With Boltzmann transport at a constant relaxation time (r²SCAN's bands fitted to HSE06's, with spin-orbit coupling), we obtain for tetragonal Zr2FeNiSb2 (I-42d) (temperature: 600, bands: hse06, doping: 21) a CRTA Seebeck coefficient α at an n-type doping level of 10²¹ cm⁻³ and 600 K of -78 μV K⁻¹, an electron transport effective mass at 600 K and a carrier density of 10²¹ cm⁻³ of 1.04 m0, an n-type Fermi surface complexity factor Nv*K* (10²¹ cm⁻³, 600 K) of 1.5, a maximum n-type power factor at 600 K (τ = 10 fs) of 18.9 μW/(cm K²), a maximum n-type power factor along the best axis at 600 K (τ = 10 fs) of 23.2 μW/(cm K²) and a peak σS² along the most favorable axis relative to σS² along the least favorable axis at equal n-type doping (600 K) of 2.3.
Calculations on orthorhombic BaS2 (Cmce) (temperature: 600, bands: hse06, doping: 21) with Boltzmann transport at a constant relaxation time (r²SCAN's bands fitted to HSE06's, with spin-orbit coupling) yield a CRTA Seebeck coefficient α at an n-type doping level of 10²¹ cm⁻³ and 600 K of -215 μV K⁻¹, an electron transport effective mass at 600 K and a carrier density of 10²¹ cm⁻³ of 1.09 m0, an n-type Fermi surface complexity factor Nv*K* (10²¹ cm⁻³, 600 K) of 11.2, a maximum n-type power factor at 600 K (τ = 10 fs) of 119.0 μW/(cm K²), a maximum n-type power factor along the best axis at 600 K (τ = 10 fs) of 333.8 μW/(cm K²) and a peak σS² along the most favorable axis relative to σS² along the least favorable axis at equal n-type doping (600 K) of 33.3.
With Boltzmann transport at a constant relaxation time (r²SCAN's bands fitted to HSE06's, with spin-orbit coupling), we obtain for K3SbS3 (P213) (temperature: 600, bands: hse06, doping: 21) a CRTA Seebeck coefficient α at an n-type doping level of 10²¹ cm⁻³ and 600 K of -144 μV K⁻¹, an electron transport effective mass at 600 K and a carrier density of 10²¹ cm⁻³ of 3.17 m0, an n-type Fermi surface complexity factor Nv*K* (10²¹ cm⁻³, 600 K) of 0.9, a maximum n-type power factor at 600 K (τ = 10 fs) of 19.9 μW/(cm K²), a maximum n-type power factor along the best axis at 600 K (τ = 10 fs) of 19.9 μW/(cm K²) and a peak σS² along the most favorable axis relative to σS² along the least favorable axis at equal n-type doping (600 K) of 1.0.
With Boltzmann transport at a constant relaxation time (r²SCAN's bands fitted to HSE06's, with spin-orbit coupling), we obtain for AgCu3O2 (R-3m) (temperature: 600, bands: hse06, doping: 21) a CRTA Seebeck coefficient α at an n-type doping level of 10²¹ cm⁻³ and 600 K of -63 μV K⁻¹, an electron transport effective mass at 600 K and a carrier density of 10²¹ cm⁻³ of 1.04 m0, an n-type Fermi surface complexity factor Nv*K* (10²¹ cm⁻³, 600 K) of 1.1, a maximum n-type power factor at 600 K (τ = 10 fs) of 16.1 μW/(cm K²), a maximum n-type power factor along the best axis at 600 K (τ = 10 fs) of 20.5 μW/(cm K²) and a peak σS² along the most favorable axis relative to σS² along the least favorable axis at equal n-type doping (600 K) of 1.5.